- t-HfO2 (101) slab in vacuum (P42/nmc, 6 cation layers), indexed on a 3.6 × 3.6 × 5.2 Å cell, bare, doped with 1 La for Hf and 1 interstitial H per 45 Å² cell, dopants in the outermost cation layer: r2SCAN+rVV10 (remark: not checked against measurements; the doped film is only metastable) energy of solution of hexagonal La2O3 with uptake of H2O and formation of monoclinic HfO2 -2.503 eV per La, E_vac offset change vs. undoped film (dopant-side face − far face) -1.29 eV